DFT results

| crystal | space group | system | theory | (+/0) thermodynamic transition level above the valence band edge [eV] | (+/0) thermodynamic transition level below the conduction band edge [eV] | (0/−) thermodynamic transition level above the valence band edge [eV] | (0/−) thermodynamic transition level below the conduction band edge [eV] |
|---|---|---|---|---|---|---|---|
| tetragonal Ca2ZnN2 | I4/mmm | Zn-site Mn (Mn_Zn) | HSE06 | 0.49 | 1.15 | 0.61 | 1.04 |